Computed values

| formula | symmetry | case | functional | remark | result |
|---|---|---|---|---|---|
| RhCl(PF3)2* → RhCl(PF3)* + PF3* on Rh(111) precovered with 2.5 Cl atoms/nm² | - | surface cell area 1.57 nm² | harmonic transition-state theory on r2SCAN+rVV10//rev-vdW-DF2 | the same calculation in rev-vdW-DF2 missed its lab check on clean surfaces' barriers; no saddle, as the path falls straight to the products; the slab's lower magnetic state isn't used; may be too fast, as any rise to the separated fragments isn't counted | log10 of the reactive sticking coefficient at 300 °C, neglecting site blocking by the layer 0.0 |
| the gas-phase dissociative ionization e⁻ + Zr(NH2)2 → Zr(NH2)⁺ + NH2 + 2 e⁻ | - | - | PBE0-D3(BJ)//ωB97X-D3(BJ) | not checked against measurements; a ground state's spin is unsure | thermodynamic threshold energy at 0 K 10.21 eV |
| the gas-phase dissociation Mg(tBu)Cl⁺ → Mg(tBu) + Cl⁺ | - | - | ωB97M-V//ωB97X-D3(BJ) | not checked against measurements | E_diss at 0 K 10.14 eV |
| RhAl (rhodium aluminide) | Pm-3m, no. 221 | freestanding nanowire (growth direction [100], diameter 0.58 nm), 6-atom Al3Rh3 repeat unit | DFT (r2SCAN) | - | g(E_F), electronic density of states per atom at the Fermi level 0.430 states/(eV atom) |
| underdense amorphous InGaZnO4 of density 5.24 g/cm³ | - | O atom (bonded to 1 In, 2 Ga and 1 Zn; 3.80 Å from the defect) at an O vacancy holding one H (charge -1; as H on metal; the missing O was bonded to 1 Ga and 2 Zn; nearest metals Zn at 1.3 Å, Zn at 1.6 Å, Ga at 1.7 Å, In at 3.1 Å and Zn at 3.5 Å) | HSE06 on r2SCAN geometries | such values missed their lab check; a learned potential made the glass; metals trap two of the electrons, and in HSE06 such forms are almost never as stable as charge +1 | ¹⁷O QCC (C_Q) -1.89 MHz |
| O2 adsorbed on the Ir(111) surface with 1.9 preadsorbed acetylacetonate ligands per nm² | - | 1.61 nm² cell, acac: acetylacetonate | rev-vdW-DF2 | an adsorbed state may be short-lived | minimum adsorbate–surface O–Ir distance 1.98 Å; d_O–O of the adsorbed species 1.45 Å |
| RuAl (ruthenium aluminide) | Pm-3m, no. 221 | (2 1 0) facet, outer planes as cut: Ru/Al/Ru/Al at depths of 0.0/0.7/1.3/2.0 Å | optB88-vdW//rev-vdW-DF2 | not checked against measurements | vacuum work function 4.69 eV |
| monocation [Cu(H2NSO3)(H2O)5]⁺ in water solution | - | octahedral, doublet, ligand bound by 1 amide N; ligand, in any protonation state: sulfamate | ωB97M-V/SMD//B3LYP-D4 with no outer waters | - | IAO charge on Cu 1.44 e; H2NSO3 ligand group charge from intrinsic atomic orbital analysis -0.74 e; average H2O ligand charge (IAO) 0.06 e; maximum hydrogen IAO charge 0.440 e; spin population on Cu 0.78 |
| amorphous SiO2 with 4.1 OH per nm² | - | reaction Ru(tmm)(CO)3 → Ru(tmm)(CO)2* + CO (Ru(tmm)(CO)3 = tricarbonyl(trimethylenemethane)ruthenium) at a full inhibitor layer of (dimethylamino)trimethylsilane (bound by SiMe3(NMe2) + H* → SiC3H9* + C2H7N; 2.8 per nm²), 1.45 nm² cell, gas at 10 Pa | transition-state theory on r2SCAN+rVV10 | not checked against measurements; from a constrained structure, not a true saddle; one patch of a glass that a learned potential made; the final products' energy is unknown; the slab has a lower form; with estimated vibrations | lg(r_net / s⁻¹) per site, competing pathways excluded, T = 150 °C -35.7; lg(r_net / s⁻¹) per site, competing pathways excluded, T = 250 °C -29.2; lg(r_net / s⁻¹) per site, competing pathways excluded, T = 350 °C -24.8 |
| oxygen vacancy with incorporated hydrogen near the interface between amorphous Al2O3 and the amorphous InGa3Zn2O8 beneath it | - | 0.3 Å into the a-InGa3Zn2O8 from interface 1 | hybrid DFT (HSE06) | one site in one model; one charge is only metastable; the passivant doesn't stay bonded at the defect; includes a wider rearrangement of the stack; its depth differs with its charge; this method missed its lab check | +3/+2 trap level above the valence band edge of amorphous InGa3Zn2O8 5.14 eV |
| amorphous Ga-Zn oxide (Ga:Zn = 2:1) | - | O atom (bonded to 2 Ga and 1 Zn; 3.17 Å from the defect) at an O vacancy holding one H (charge +1; as H on metal; the missing O was bonded to 3 Ga; nearest metals Ga at 1.9 Å, Ga at 2.4 Å, Ga at 2.6 Å, Ga at 3.0 Å and Zn at 3.3 Å) | HSE06 on r2SCAN geometries | such values missed their lab check; a learned potential made the glass; includes a lasting rearrangement of the glass | ¹⁷O QCC (C_Q) 4.40 MHz |
| C-doped polar orthorhombic HfO2 (Pca2₁) with C on 3.12% of cation sites | - | fully relaxed, single Hf31CO64 SQS | hybrid DFT (HSE06) | not checked against measurements | ε_∞ (mean) 4.35 |
| O dangling bond (backed by one Si) near the interface of SiO2 on Si0.75Ge0.25(001) strained to Si | - | 5.3 Å into the amorphous SiO2 from interface 1, total charge 0, reaction: O-H + H′2 → O-H′ + HH′ | hybrid DFT (HSE06) | one path at one site in one model; the products have a lower arrangement; this method missed its lab check | reverse reaction barrier 2.89 eV |
| uncovered (0001) face of ruthenium | - | Br atom (bonded to 3 Ru of the surface; one of 3 alike) of reacted SiBr4 (split into BrSi (on Ru) and 3 × Br (on Ru)), adsorption density 0.99 nm⁻² | PBEsol ΔSCF on r2SCAN+rVV10 geometries | its lab check passed, but had no case like this; other products may be lower | binding energy E_b of the bromine 3d5/2 level with respect to the Fermi energy after calibration to one experimental line 69.37 eV |
| the Σ13 (510)[001] symmetric tilt grain boundary in diamond-cubic Ge | - | - | DFT (r2SCAN) | not checked against measurements | W_sep (perfect crystal, cleaved on the boundary planes) 2.54 J/m² |
| AuCu3 | Pm-3m, no. 221 | (111) SISF, R = 1/3[-1-12] | LDA on r2SCAN geometries | the same calculation in r2SCAN missed its lab check | planar fault energy 75.4 mJ/m² |
| amorphous 10:1:1 indium-gallium-zinc oxide | - | O atom (neighbours Ga at 1.85 Å (which has 4 O), In at 2.04 Å (5 O), In at 2.22 Å (5 O); 2.87 Å from the defect) at an O vacancy (charge +2; the missing O was bonded to 3 In; nearest metals In at 2.3 Å, In at 2.5 Å, In at 3.0 Å, In at 3.2 Å and In at 3.5 Å) | DFT (r2SCAN) | such values missed their lab check; a learned potential made the glass | ¹⁷O QCC (C_Q) 5.70 MHz; quadrupolar asymmetry parameter η_Q 0.40 |
| clean AlN(10-10) slab | - | C atom (bonded to 3 H and N; C-N 1.45 Å; one of 2 alike) of intact adsorbed SiH(NMe2)3, adsorption density 1.08 nm⁻² | HSE06 ΔSCF on r2SCAN+rVV10 geometries | its lab check passed, but had no case like this; at best metastable, as a reacted form is lower | C 1s XPS peak position on a binding-energy scale zeroed at the adsorbate-free surface's vacuum level and calibrated with one measured line 292.49 eV |
| wurtzite GaN | P63mc | Fe on Ga's site next to interstitial H, charge 0, Cs symmetry, local vibrational mode: the highest of 4, mainly a stretch of N-H | DFT (r2SCAN) | - | wave number within the harmonic approximation 3161 cm-1; harmonic LVM frequency ω after D-for-H substitution at the defect 2301 cm-1; harmonic vibrational frequency with one ¹⁴N atom 1.03 Å from the defect's H replaced by ¹⁵N 3154 cm-1 |
| amorphous Al2O3 with 7.2 OH per nm² | - | band of the umbrella of CH3 bonded to Si (3 modes per cell) at the reacting site after the step O-H* + SiMe3(NMe2) → O-SiMe3* + HNMe2, 1.1 nm² cell | DFT (PBEsol) | such values missed their lab check in r2SCAN+rVV10; one small patch, and a learned potential made the glass; the product may have lower forms | harmonic band position averaged over modes with intensities as weights 1197 cm-1 |
| solid Zr(C14H18Si2)(NEt2)2 (C14H18Si2 has SMILES C[Si]1(C)c2ccc[c-]2[Si](C)(C)c2ccc[c-]21) | - | molecular crystal, SG P21/c, 4 f.u./primitive cell | rev-vdW-DF2 | - | Zr-N bond length (avg.) 2.121 Å; Zr-C bond length (avg.) 2.593 Å; closest approach of carbon and hydrogen atoms in different molecules 2.68 Å; nearest H–H distance between neighbouring molecules 2.14 Å; closest approach of silicon and hydrogen atoms in different molecules 3.20 Å |
| gaseous SnCl3Br | - | name: bromotrichlorotin | binary-encounter-Bethe (BEB) theory on Hartree-Fock orbitals with an ωB97M-V threshold | not checked against measurements | total EI cross section (100 eV) 14.9 Å²; total EI cross section (200 eV) 11.4 Å²; total EI cross section (500 eV) 6.46 Å²; total EI cross section (1000 eV) 3.86 Å² |
| the gas-phase dissociation SnMe2(SiH3) → SnMe(SiH3) + CH3 | - | - | ωB97M-V//ωB97X-D3(BJ) | not checked against measurements | bond strength (BDE, 0 K) 1.81 eV |
| gas-phase dissociation GaBr3(NHMe2) → GaBr3 + HNMe2 | - | - | PBE0-D3(BJ)//ωB97X-D3(BJ) | not checked against measurements | bond strength (BDE, 0 K) 1.53 eV |
| monoclinic HfO2 | P21/c | As on O's site, charge +2, spin 1/2, on the O site with 3 Hf at a mean 2.08 Å, about C1 symmetry, nucleus: O with 1 As at 1.91 Å and 3 Hf at 2.19 to 2.21 Å, 1.91 Å from the atom with the most spin | PBEsol on HSE06 geometries | this charge is never the stable one | Fermi contact hyperfine coupling a_iso of ¹⁷O -18.9 MHz; b(¹⁷O) in A∥ = a + 2b -9.62 MHz; eQV_zz/h at the ¹⁷O nucleus -4.13 MHz; N↑ − N↓ in the atom's Voronoi cell 0.062 electrons |
| amorphous In-Ga-Zn oxide (In:Ga:Zn = 2:1:2) | - | Zn atom (bonded to 4 O; 3.40 Å from the defect) at an O vacancy (charge 0; the missing O was bonded to 1 In and 2 Ga; nearest metals Ga at 1.2 Å, In at 1.9 Å, Ga at 2.1 Å, Ga at 3.3 Å and Zn at 3.4 Å) | DFT (r2SCAN) | not checked against measurements; a learned potential made the glass; it may ionize in a larger cell; with the core hole its sign may differ | Zn 1s BE shift (initial state only) vs. mean Zn BE of the defect-free film 0.14 eV; initial-state Zn 1s core-level binding energy shift relative to the same atom in the defect-free structure -0.09 eV |
| CoCl2* on Co(0001) | - | - | optB88-vdW//rev-vdW-DF2 | the same calculation in rev-vdW-DF2 missed its lab check | binding energy to the surface (negative if bound) -3.31 eV; ΔE_f (vs. Co(s), HCl(g), H2(g)) -2.03 eV |
| SiClN(CH3)2* → SiN(CH3)2* + Cl* on Ni/Si-terminated NiSi(111) | - | - | optB88-vdW//rev-vdW-DF2 | not checked against measurements; the surface itself rearranges | energy change of the surface reaction, each species adsorbed on its own -0.23 eV |
| Hf(HI)(NH)I adsorbed on Hf/N-terminated HfN(100) | - | - | rev-vdW-DF2 | this method missed its lab check; the program warned about an electronic state; some starts fell apart, so it may be short-lived | ΔE_f [Hf(s), HI(g), NH3(g), H2(g) reference] -3.82 eV |
| gaseous Ta(vinyl)F4 | - | name: tetrafluoro(vinyl)tantalum | binary-encounter-Bethe (BEB) theory on Hartree-Fock orbitals with an ωB97M-V threshold | not checked against measurements; Hartree-Fock's electronic state may differ from DFT's | electron-impact ionisation rate coefficient for Maxwellian electrons at kT = 2 eV 8.6e-17 m³/s; electron-impact ionisation rate coefficient for Maxwellian electrons at kT = 3 eV 8.9e-16 m³/s; electron-impact ionisation rate coefficient for Maxwellian electrons at kT = 5 eV 7.6e-15 m³/s; electron-impact ionisation rate coefficient for Maxwellian electrons at kT = 10 eV 5.2e-14 m³/s |
| isolated La⁰–La⁰ atom pair | - | lowest electronic state found, unrestricted calculation | scalar-relativistic r2SCAN | - | expectation value of the S² operator with the atoms 1.4 Å apart 6.08; expectation value of the S² operator with the atoms 1.5 Å apart 6.03; expectation value of the S² operator with the atoms 1.6 Å apart 6.02; expectation value of the S² operator with the atoms 1.8 Å apart 6.01; expectation value of the S² operator with the atoms 2 Å apart 6.01; expectation value of the S² operator with the atoms 2.2 Å apart 0.26 |
| gas-phase dissociation nPr → C2H4 + CH3 | - | parent molecule: propyl radical | ωB97M-V//ωB97X-D3(BJ) | not checked against measurements | bond strength (BDE, 0 K) 1.02 eV |